Simulation summary

When Sc3NbRh4 (P4/mmm) is calculated with r2SCAN, the maximum ρλ over the transport axes is 14.8 ×10⁻¹⁶ Ω m².
When In3Mg2Ba (No. 194) is calculated with r2SCAN, the maximum ρλ over the transport axes is 23.7 ×10⁻¹⁶ Ω m².
When Al3La2Ge (No. 166) is calculated with r2SCAN, the maximum ρλ over the transport axes is 26.4 ×10⁻¹⁶ Ω m².
When W2V2Ti (No. 11) is calculated with r2SCAN, the maximum ρλ over the transport axes is 14.0 ×10⁻¹⁶ Ω m².
When Mg2Zr2Ir3 (R-3m) is calculated with r2SCAN, the maximum ρλ over the transport axes is 21.2 ×10⁻¹⁶ Ω m².
We ran r2SCAN on CaPdBN (P4/nmm) and found that its maximum ρλ over the transport axes is 217 ×10⁻¹⁶ Ω m².
When Ga2Co15Nd2 (No. 166) is calculated with r2SCAN, the maximum ρλ over the transport axes is 19.0 ×10⁻¹⁶ Ω m² and the spin polarization P of the electric current is 58 %.
We ran r2SCAN on TiSc (No. 59) and found that its maximum ρλ over the transport axes is 96.0 ×10⁻¹⁶ Ω m².
We ran r2SCAN on CrVC (No. 43) and found that its maximum ρλ over the transport axes is 17.4 ×10⁻¹⁶ Ω m².
We ran r2SCAN on Ga4AuPtSc2 (No. 38) and found that its maximum ρλ over the transport axes is 42.8 ×10⁻¹⁶ Ω m².
We ran r2SCAN on Ga2Zn4Ca3 (No. 12) and found that its maximum ρλ over the transport axes is 24.8 ×10⁻¹⁶ Ω m².
When Ba2ScAg3Bi4 (P-4m2) is calculated with r²SCAN+rVV10, the maximum ρλ over the transport axes is 145 ×10⁻¹⁶ Ω m² and the spin polarization P of the electric current is -18 %.
We ran r²SCAN+rVV10 on IrLa6S5 (No. 12) and found that its maximum ρλ over the transport axes is 37.3 ×10⁻¹⁶ Ω m².
When Pd2AuZn9 (P4/mmm) is calculated with r2SCAN, the maximum ρλ over the transport axes is 9.49 ×10⁻¹⁶ Ω m².
When RuMgP (No. 189) is calculated with r2SCAN, the maximum ρλ over the transport axes is 69.0 ×10⁻¹⁶ Ω m².
When PuPd2Si2 (I4/mmm) is calculated with r2SCAN, the maximum ρλ over the transport axes is 15.5 ×10⁻¹⁶ Ω m².
We ran r2SCAN on Ru3Mg3Ge2Si (No. 189) and found that its maximum ρλ over the transport axes is 40.3 ×10⁻¹⁶ Ω m².
When ReTm2C2 (No. 62) is calculated with r2SCAN, the maximum ρλ over the transport axes is 33.5 ×10⁻¹⁶ Ω m².
We ran r²SCAN+rVV10 on Mg2Sn2Bi (P21/m) and found that its maximum ρλ over the transport axes is 17.0 ×10⁻¹⁶ Ω m².
When Zn6Nb7 (No. 166) is calculated with r2SCAN, the maximum ρλ over the transport axes is 43.4 ×10⁻¹⁶ Ω m².
We ran r2SCAN on InCo2Zr2 (No. 127) and found that its maximum ρλ over the transport axes is 25.9 ×10⁻¹⁶ Ω m².
When Al2Rh2La (No. 139) is calculated with r2SCAN, the maximum ρλ over the transport axes is 79.1 ×10⁻¹⁶ Ω m².
We ran r2SCAN on Ti4Zn2In5 (P2/m) and found that its maximum ρλ over the transport axes is 66.3 ×10⁻¹⁶ Ω m².
We ran r2SCAN on BiGaSr4 (No. 15) and found that its maximum ρλ over the transport axes is 267 ×10⁻¹⁶ Ω m² and its spin polarization P of the electric current is -3 %.
When Y8As3S4 (C2/m) is calculated with r2SCAN, the maximum ρλ over the transport axes is 32.0 ×10⁻¹⁶ Ω m².
We ran r2SCAN on GaZn6Au5 (No. 65) and found that its maximum ρλ over the transport axes is 12.1 ×10⁻¹⁶ Ω m².
We ran r2SCAN on Mg2Pt3In (Cmmm) and found that its maximum ρλ over the transport axes is 23.8 ×10⁻¹⁶ Ω m².
We ran r2SCAN on Ag6AuBi (P4/mmm) and found that its maximum ρλ over the transport axes is 13.4 ×10⁻¹⁶ Ω m².
When Cu8Mg3Ge (No. 160) is calculated with r2SCAN, the maximum ρλ over the transport axes is 14.5 ×10⁻¹⁶ Ω m².
When InPd3Sr3 (No. 63) is calculated with r2SCAN, the maximum ρλ over the transport axes is 47.3 ×10⁻¹⁶ Ω m².
When EuGe (No. 63) is calculated with r2SCAN, the maximum ρλ over the transport axes is 37.2 ×10⁻¹⁶ Ω m² and the spin polarization P of the electric current is 18 %.
We ran r²SCAN+rVV10 on HfSrAs2 (No. 160) and found that its maximum ρλ over the transport axes is 183 ×10⁻¹⁶ Ω m².